Q: What does PBEsol at r²SCAN's lattice give for the (Sc$_{\mathrm{Ga}}$–Be$_{\mathrm{i}}$) defect complex in hexagonal gallium mononitride (charge +2, Cs symmetry, local vibrational mode: the highest of 7, mainly a stretch of N-Be)?
A: The vibrational frequency in the harmonic approximation is 895 cm^-1.

Task: estimate the rev-vdW-DF2 result for the band of the O-H stretch of OH bonded to Si (one mode per cell) at the reacting site after the step O-HfBr3* + NH3 → O-HfBr2(NH2)* + HBr (earlier: HfBr4 binds at O-H and loses Br as HBr) on (101)-oriented alpha-cristobalite SiO$_{2}$ with 4.9 Q3 Si-OH surface sites per nm² (1.6 nm² surface cell) (remark: such values missed their lab check in r2SCAN+rVV10; the product may have lower forms).
Answer: vibrational frequency in the harmonic approximation 3698 cm^-1

Task: estimate the r²SCAN+rVV10 result for the band of the antisymmetric C-H stretch of CH3 bonded to Ru (2 modes per cell) at the reacting site after the step InMe3 → InMe2* + Me* on Ru(0001) surface with a (2×2) overlayer of O in hcp hollows at 0.25 ML coverage (1.0 nm² surface cell) (remark: such values missed their lab check in r2SCAN+rVV10; the product may have lower forms).
Answer: intensity-weighted mean harmonic frequency 3045 cm^-1, Morse estimate of the anharmonic vibrational wave number 2912 cm^-1 and harmonic band position after H → D exchange 2252 cm^-1

Task: estimate the rev-vdW-DF2 result for the band of the umbrella of CH3 bonded to N (2 modes per cell) at the reacting site before the step NMe2* → MeN=CH2* + H* (earlier: NMe2 is adsorbed alone) on clean Mo(110) (1.1 nm² surface cell) (remark: such values missed their lab check in r2SCAN+rVV10).
Answer: intensity-weighted mean harmonic frequency 1404 cm^-1

Task: estimate the r²SCAN+rVV10 result for the band of the N-C stretch of CH2 bonded to C and N (mixed with the N-C stretch of CH3 bonded to N; 2 modes per cell) at the reacting site after the step N-H* + Hf(NEtMe)4 → N-Hf(NEtMe)3* + HNEtMe on saturated AlN(10$\bar{1}$0) with one Al–NH$_{2}$ bond per topmost Al and one N–H bond per topmost N (0.9 nm² surface cell) (remark: noisy force constants; the product may have lower forms).
Answer: intensity-weighted mean harmonic frequency 1155 cm^-1

Q: What does HSE06 at r²SCAN's lattice give for B on In's site next to interstitial H in zinc-blende InP (space group F-43m) (charge +1, C3v symmetry, local vibrational mode: the 2nd highest of 10, 2-fold degenerate)?
A: The harmonic vibrational frequency (64-site supercell, single k-point) is 653 cm^-1.

Q: What does rev-vdW-DF2 give for the band of the bend of OH bonded to two Al (the 2nd highest in wavenumber of 3 such; 3 modes per cell) at the reacting site after the step Ru(chd)(CO)3 → Ru(chd)(CO)2* + CO (chd = 1,3-cyclohexadiene) on hydroxylated α-Al$_{2}$O$_{3}$(0001) with a bridging OH density of 15.3 nm⁻² (1.4 nm² surface cell) (remark: such values missed their lab check in r2SCAN+rVV10; the product may have lower forms; less sure, as it couples to atoms that were held)?
A: The intensity-weighted mean harmonic frequency is 802 cm^-1.

Q: What does HSE06 at r²SCAN's lattice give for the (Si$_{\mathrm{Sb}}$–H$_{\mathrm{i}}$) defect complex in cubic gallium(III) antimonide (charge 0, C3v symmetry, local vibrational mode: the highest of 4, mainly a stretch of Si-H) (remark: rough, as the stretch pulls hard on its neighbours)?
A: The harmonic vibrational frequency (64-site supercell, single k-point) is 1903 cm^-1.

Q: What does rev-vdW-DF2 give for the band of the bend of SiH bonded to three Si (2 modes per cell) at the reacting site before the step Cl* + H* → HCl(g) (at neighbouring atoms of two dimers in one row (Si-Cl and Si-H)) on otherwise clean Si0.75Ge0.25(001)-2×1 (2.4 nm² cell)?
A: The intensity-weighted mean harmonic frequency is 586 cm^-1.

Q: What does rev-vdW-DF2 give for the band of the Hf-Cl stretch of Cl bonded to Co and Hf (one mode per cell) at the reacting site after the step HfCl4 → HfCl3* + Cl* on clean Co(0001) (0.8 nm² surface cell) (remark: such values missed their lab check in r2SCAN+rVV10; the product may have lower forms)?
A: The vibrational frequency in the harmonic approximation is 317 cm^-1.

Task: estimate the PBEsol at r²SCAN's lattice result for As on Si's site next to interstitial N in 4H-SiC (space group P63mc) (4H polytype, charge 0, C1 symmetry, local vibrational mode: the 2nd highest of 2) (remark: may lie within the host's longitudinal optical band).
Answer: vibrational frequency in the harmonic approximation 963 cm^-1

Q: What does DFT-PBEsol give for the band of the Si-N stretch of NH2 bonded to Si (one mode per cell) at the reacting site before the step N-MoCl4* + NH3 → N-MoCl3(NH2)* + HCl (earlier: MoCl5 binds at N-H and loses Cl as HCl; one surface proton had also moved) on β-Si$_{3}$N$_{4}$(0001) (NH$_{2}$: 6.0 nm⁻², NH: 6.0 nm⁻²) (1.5 nm² surface cell) (remark: such values missed their lab check in r2SCAN+rVV10)?
A: The vibrational frequency in the harmonic approximation is 886 cm^-1.

Task: estimate the DFT-PBEsol result for the band of the antisymmetric stretch of H bonded to Ru and Si (one mode per cell) at the reacting site after the step Si-H* + Ru(EtCp)(dmpd) → Si-Ru(EtCp)* + Hdmpd (dmpd = 2,4-dimethylpentadienyl) on H-saturated Si(100)-2×1 (two H per dimer, one on each Si) (1.2 nm² surface cell) (remark: the product may have lower forms).
Answer: vibrational frequency in the harmonic approximation 1033 cm^-1

Task: estimate the HSE06 at r²SCAN's lattice result for Ge on Y's site next to N on O's site in cubic Y2O3 (space group Ia-3) (charge +1, C1 symmetry, local vibrational mode: the highest of 4) (remark: its lab check passed, but had no case like this).
Answer: vibrational frequency in the harmonic approximation 677 cm^-1

Task: estimate the DFT-PBEsol result for the band of the bend of SH bonded to Ge and Hf (the higher in wavenumber of 2 such; one mode per cell) at the reacting site after the step S-H* + HfCl4 → S-HfCl3* + HCl on Ge(100)-(2×1) with coadsorbed SH and H (one pair per dimer, all SH along one edge of the dimer row) (1.3 nm² surface cell) (remark: the product may have lower forms).
Answer: vibrational frequency in the harmonic approximation 670 cm^-1

Task: estimate the DFT-PBEsol result for the band of the antisymmetric Zn-O stretch of O bonded to Hf and two Zn (one mode per cell) at the reacting site after the step O-H* + O-HfCl3* → (O)2HfCl2* + HCl (earlier: HfCl4 binds at O-H and loses Cl as HCl) on InGaZnO$_{4}$ (amorphous, surface OH: 6.9 nm⁻²) (1.2 nm² surface cell) (remark: such values missed their lab check in r2SCAN+rVV10; one small patch, and a learned potential made the glass; the product may have lower forms; less sure, as it couples to atoms that were held).
Answer: vibrational frequency in the harmonic approximation 419 cm^-1

Task: estimate the r²SCAN+rVV10 result for the band of the in-plane vibration of H bonded to three Rh (the lower in wavenumber of 2 such; one mode per cell) at the reacting site after the step N2H4 → NHNH2* + H* (N2H4 dissociates at a bond to H) on clean Rh(111) (1.0 nm² surface cell) (remark: such values missed their lab check in r2SCAN+rVV10; the product may have lower forms).
Answer: vibrational frequency in the harmonic approximation 759 cm^-1 and harmonic band position after H → D exchange 537 cm^-1

Task: estimate the RPBE at r²SCAN's lattice result for Si on Ga's site next to a vacancy of Ga in zinc-blende GaAs (space group F-43m) (charge -2, Cs symmetry, local vibrational mode: the 3rd highest of 3).
Answer: harmonic vibrational frequency (64-site supercell, single k-point) 350 cm^-1

Q: What does DFT-r2SCAN give for the (P$_{\mathrm{Ge}}$–O$_{\mathrm{i}}$) defect complex in zincblende SiGe (space group F$\bar{4}$3m, no. 216) (an ordered alloy, charge -1, C2v symmetry, local vibrational mode: the 2nd highest of 8)?
A: The vibrational frequency in the harmonic approximation is 575 cm^-1, the harmonic vibrational frequency (64-site supercell, single k-point) is 574 cm^-1 and the harmonic vibrational frequency with ¹⁸O substituted for ¹⁶O at the defect O atom is 559 cm^-1.

Q: What does DFT-PBEsol give for the band of the rock of CH3 bonded to Ir (mixed with the rock of CH3 bonded to Ga; 2 modes per cell) at the reacting site after the step GaMe3 → GaMe2* + Me* on clean Ir(111) (1.0 nm² surface cell) (remark: such values missed their lab check in r2SCAN+rVV10; the product may have lower forms)?
A: The intensity-weighted mean harmonic frequency is 724 cm^-1.

Q: What does RPBE at r²SCAN's lattice give for the (Al$_{\mathrm{La}}$–Hf$_{\mathrm{La}}$) defect complex in A-type lanthanum sesquioxide (charge -1, C1 symmetry, local vibrational mode: the highest of 4 found about its light atoms, mainly a stretch of O-Al) (remark: its lab check passed, but had no case like this)?
A: The vibrational frequency in the harmonic approximation is 707 cm^-1.

Q: What does r²SCAN+rVV10 give for the band of the rock of CH3 bonded to Si (the 3rd highest in wavenumber of 3 such; one mode per cell) at the reacting site after the step O-H* + SiMe3(NMe2) → O-SiMe3* + HNMe2 on hydroxylated monoclinic HfO2(001), with 7.6 bridging OH per nm² (1.1 nm² cell) (remark: such values missed their lab check in r2SCAN+rVV10; the product may have lower forms)?
A: The vibrational frequency in the harmonic approximation is 670 cm^-1 and the harmonic band position after H → D exchange is 504 cm^-1.

Task: estimate the RPBE at r²SCAN's lattice result for Ga on Hf's site next to Si on Hf's site in HfZrO4 (space group Pc) (polar orthorhombic phase, Hf and Zr in alternate (001) planes, charge -1, C1 symmetry, local vibrational mode: the highest of 3, mainly a stretch of O-Si) (remark: its lab check passed, but had no case like this).
Answer: vibrational frequency in the harmonic approximation 880 cm^-1

Q: What does rev-vdW-DF2 give for the band of the symmetric W-N stretch of N bonded to two C and two W (mixed with the torsion of CH3 bonded to N; one mode per cell) at the reacting site after the step SiMe3(NMe2) → SiMe3* + NMe2* on W(110) with O occupying threefold hollows at half-monolayer coverage, (2×1) (1.1 nm² surface cell) (remark: such values missed their lab check in r2SCAN+rVV10; the product may have lower forms)?
A: The vibrational frequency in the harmonic approximation is 320 cm^-1.